DFT results

Q: What does r2SCAN meta-GGA give for Nb2PbC (space group P6_3/mmc) (constrained to the Nb2GaC lattice)?
A: The avg. NN distance r_NN is 2.324 Å and the average of the 12 shortest interatomic distances from the Pb site is 3.017 Å.

Q: What does DFT (PBEsol) give for CsGdSe2 (space group P6_3/mmc) (constrained to the CsGdS2 lattice)?
A: The avg. NN distance r_NN is 2.958 Å and the average of the 3 shortest interatomic distances from the Se site is 2.822 Å.

Q: What does HSE06 hybrid DFT give for CsRb2Au3Sb2 (space group R-3m) (constrained to the CsK2Au3Sb2 lattice)?
A: The avg. NN distance r_NN is 3.078 Å and the average of the 14 shortest interatomic distances from the Rb site is 3.798 Å.

Task: estimate the r2SCAN+rVV10 result for HfTiPtS6 (space group Cm) (on the lattice of HfZrPtS6).
Answer: avg. NN distance r_NN 2.419 Å and average of the 6 shortest interatomic distances from the Ti site 2.457 Å

Q: What does HSE06+D3 give for In2Ga4Te5Se (space group Cm) (+3% (010) biaxial strain, out-of-plane dimension fixed)?
A: The avg. NN distance r_NN is 2.625 Å, the shortest Se–neighbor distance in the first coordination shell is 2.462 Å and the longest Se bond length in the first coordination shell is 2.673 Å.

Task: estimate the r2SCAN meta-GGA result for SnS (space group Fm-3m) (constrained to the GeS lattice).
Answer: avg. NN distance r_NN 2.694 Å and average of the 6 shortest interatomic distances from the Sn site 2.694 Å

Q: What does r2SCAN meta-GGA give for TiNb2Ru4Al (space group R-3m) (+2% (0001) biaxial strain, out-of-plane dimension fixed)?
A: The avg. NN distance r_NN is 2.679 Å, the shortest Al–neighbor distance in the first coordination shell is 2.695 Å and the longest Al bond length in the first coordination shell is 2.728 Å.

Task: estimate the r2SCAN meta-GGA result for TaRu (space group P4/nmm).
Answer: avg. NN distance r_NN 2.623 Å, length of lattice vector a 3.154 Å, unit-cell edge length c 6.438 Å and average of the 14 shortest interatomic distances from the Ru site 2.939 Å

Q: What does r2SCAN meta-GGA give for ordered ZnSn0.75Si0.25As2 (space group C2) (constrained to the Zn4SiGe3As8 lattice)?
A: The avg. NN distance r_NN is 2.378 Å and the average of the 4 shortest interatomic distances from the Sn site is 2.578 Å.

Q: What does r2SCAN meta-GGA give for Mg6SnAl (space group P4/mmm) (+1.5% (100) biaxial strain, out-of-plane dimension fixed)?
A: The avg. NN distance r_NN is 3.096 Å, the shortest Mg–neighbor distance in the first coordination shell is 3.081 Å and the longest Mg bond length in the first coordination shell is 3.208 Å.

Task: estimate the r2SCAN+rVV10 result for ordered BiGaSe1.5Te1.5 (space group R3m) (constrained to the Bi2Sb2Se3Te3 lattice).
Answer: avg. NN distance r_NN 2.869 Å and average of the 6 shortest interatomic distances from the Ga site 2.863 Å

Task: estimate the DFT (PBEsol) result for UAsTe (space group P4/nmm) (+4.5% (001) biaxial strain, out-of-plane dimension fixed).
Answer: avg. NN distance r_NN 3.065 Å, shortest As–neighbor distance in the first coordination shell 3.006 Å and longest As bond length in the first coordination shell 3.009 Å

Q: What does r2SCAN meta-GGA give for brookite TiO2 (space group Pbca) (+1.5% (001) biaxial strain, out-of-plane dimension fixed)?
A: The avg. NN distance r_NN is 1.907 Å, the shortest Ti–neighbor distance in the first coordination shell is 1.885 Å and the longest Ti bond length in the first coordination shell is 2.072 Å.

Task: estimate the DFT (PBEsol) result for thortveitite-type In2Ge2O7 (space group C2/m) (remark: doubtful).
Answer: avg. NN distance r_NN 1.823 Å

Q: What does r2SCAN meta-GGA give for Cr6SnPb (space group Pm-3) (remark: doubtful)?
A: The avg. NN distance r_NN is 2.363 Å.

Task: estimate the DFT (PBEsol) result for EuNi (space group Cmcm) (constrained to the EuPd lattice).
Answer: avg. NN distance r_NN 2.642 Å and average of the 9 shortest interatomic distances from the Ni site 2.927 Å

Task: estimate the HSE06 hybrid DFT result for CaMg5Se6 (space group C2/m) (+1.6% (100) biaxial strain, out-of-plane dimension fixed).
Answer: avg. NN distance r_NN 2.727 Å, shortest Se–neighbor distance in the first coordination shell 2.684 Å and longest Se bond length in the first coordination shell 2.916 Å

Q: What does r2SCAN meta-GGA give for Pd6CuAu (space group P2/m) (constrained to the Ni6CuAu lattice)?
A: The avg. NN distance r_NN is 2.490 Å and the average of the 12 shortest interatomic distances from the Pd site is 2.547 Å.

Task: estimate the r2SCAN meta-GGA result for Sc7BiO4Se8 (space group I4mm) (constrained to the Sc7BiO4S8 lattice).
Answer: avg. NN distance r_NN 2.340 Å and mean distance between the Se site and its first-shell neighbors 2.624 Å

Task: estimate the r2SCAN meta-GGA result for Cu2Pd5 (space group C2/m) (constrained to the Pt2Pd5 lattice).
Answer: avg. NN distance r_NN 2.720 Å and average of the 12 shortest interatomic distances from the Cu site 2.757 Å

Q: What does HSE06 hybrid DFT give for Pb2TiSnO6 (space group Pmm2) (constrained to the Ba2TiSnO6 lattice)?
A: The avg. NN distance r_NN is 2.047 Å and the average of the 12 shortest interatomic distances from the Pb site is 2.904 Å.

Task: estimate the r2SCAN meta-GGA result for HfPdPb (space group Pnma) (constrained to the HfCuPb lattice).
Answer: avg. NN distance r_NN 2.679 Å and average of the 9 shortest interatomic distances from the Pd site 2.838 Å

Q: What does r2SCAN meta-GGA give for ZrPt3Ge4 (space group Pm) (constrained to the ZrNi3Ge4 lattice)?
A: The avg. NN distance r_NN is 2.482 Å and the mean distance between the Pt site and its first-shell neighbors is 2.682 Å.

Task: estimate the r2SCAN meta-GGA result for La4Ti3O12 (space group R-3) (+5.4% shear strain between [11-20] and [1-100]).
Answer: avg. NN distance r_NN 2.017 Å, shortest La–neighbor distance in the first coordination shell 2.400 Å and longest La bond length in the first coordination shell 2.871 Å

Task: estimate the r2SCAN meta-GGA result for NiPtAl2 (space group P4/mmm) (on the lattice of RhPtAl2).
Answer: avg. NN distance r_NN 2.632 Å and average of the 12 shortest interatomic distances from the Ni site 2.710 Å

Q: What does r2SCAN meta-GGA give for Sr2GeO2Se2 (space group C2/m) (constrained to the Sr2GeO2S2 lattice)?
A: The avg. NN distance r_NN is 2.205 Å and the average of the 2 shortest interatomic distances from the Se site is 2.629 Å.

Q: What does HSE06 hybrid DFT give for In2Al6As6BiSb (space group Cm) (+1.5% shear strain between [100] and [010])?
A: The avg. NN distance r_NN is 2.515 Å, the shortest As–neighbor distance in the first coordination shell is 2.451 Å and the longest As bond length in the first coordination shell is 2.651 Å.

Task: estimate the r2SCAN+D3(BJ) result for 2H-NbSe2 (ε = +4.5% along [1-100], all other strain components zero).
Answer: avg. NN distance r_NN 2.610 Å, shortest Se–neighbor distance in the first coordination shell 2.610 Å and longest Se bond length in the first coordination shell 2.637 Å

Task: estimate the r2SCAN meta-GGA result for rock-salt LaS (space group Fm-3m) (on the lattice of ThS).
Answer: avg. NN distance r_NN 2.862 Å and average of the 6 shortest interatomic distances from the La site 2.862 Å

Task: estimate the HSE06 hybrid DFT result for Ir4Sb4TeS3 (space group R3) (on the lattice of Ir4Bi4TeS3).
Answer: avg. NN distance r_NN 2.556 Å and average of the 4 shortest interatomic distances from the Sb site 2.628 Å

Q: What does r2SCAN meta-GGA give for Cr2PtB2 (space group Immm) (constrained to the Cr2NiB2 lattice)?
A: The avg. NN distance r_NN is 1.899 Å and the average of the 4 shortest interatomic distances from the Pt site is 2.046 Å.

Task: estimate the r2SCAN meta-GGA result for Mo4GaPbC2 (space group P-6m2) (on the lattice of Mo4GaGeC2).
Answer: avg. NN distance r_NN 2.260 Å and average of the 6 shortest interatomic distances from the Pb site 2.909 Å